compound, symmetry, case, functional, remark, ΔH_f [eV atom⁻¹]
tetragonal Cu5SnSi, "P4/mmm, tetragonal", -, MS1, doubtful: it includes the strain energy of another functional's geometry, 0.0
rhombohedral Sc2STe2, "R-3m, rhombohedral", -, r²SCAN+rVV10, -, -1.6
Ta4WMo3, C2/m, -, MACE-MPA-0 (machine-learned potential), -, -0.2
triclinic ordered RhAl0.625Ga0.375, "P1, triclinic", "ordered, space group P1, 58% unlike pairs", DFT-PBEsol, -, -0.8
half-Heusler HfPtPb, -, -, vdW-DF3-opt2, -, -0.7
trigonal GeIn4STe6, "P-3m1, trigonal", -, rev-vdW-DF2, -, -0.2
rhombohedral RaSiCl6, "R-3, rhombohedral", -, DFT-PBEsol, -, -1.6
ZrMnPd6, P4/mmm, -, DFT (LDA), doubtful: it includes the strain energy of another functional's geometry, -0.5
ScBiS2, C2/c, -, AM05, doubtful: it includes the strain energy of another functional's geometry, -1.2
tetragonal Na2AgAsS4, "I-4, tetragonal", -, LAK, doubtful: it includes the strain energy of another functional's geometry, -0.7
tetragonal Ag2GaAsSe4, "I-4, tetragonal", -, DFT-r2SCAN, -, -0.2
tetragonal In4AgAl3, "P4/mmm, tetragonal", -, PET-MAD-S 1.6 (machine-learned potential), -, 0.1
LaTiPt2Ge2, P-3m1, -, BLYP, doubtful: it includes the strain energy of another functional's geometry, -0.9
cubic Rb2UBr6, "Fm-3m, cubic", -, TM, doubtful: it includes the strain energy of another functional's geometry, -1.8
rhombohedral Li5HF4, "R-3m, rhombohedral", -, PET-MAD-S 1.6 (machine-learned potential), -, -2.6
Ca3La3As2PS3, Cm, -, PET-MAD-S 1.6 (machine-learned potential), -, -2.1
NpFe2, Fd-3m, -, DFT-PBEsol, -, 0.1
monoclinic GaAl5P4As2, "Cm, monoclinic", -, r²SCAN+rVV10, doubtful: it includes the strain energy of another functional's geometry, -0.6
trigonal InB5P3Sb3, "P3m1, trigonal", -, DFT-PBEsol, -, 0.1
tetragonal Hf2ZrPbO8, "P-42m, tetragonal", -, DFT-PBEsol, -, -2.9
orthorhombic CBr2S4, "Pna21, orthorhombic", -, DFT-PBEsol, doubtful: it includes the strain energy of another functional's geometry, 0.0
CoAl6Ge2, P-6, -, DFT-PBEsol, -, -0.1
MnIr4Al5, P4/mmm, -, DFT-PBEsol, -, -0.8
tetragonal V6IrCo, "I4/mmm, tetragonal", -, DFT-r2SCAN, -, -0.3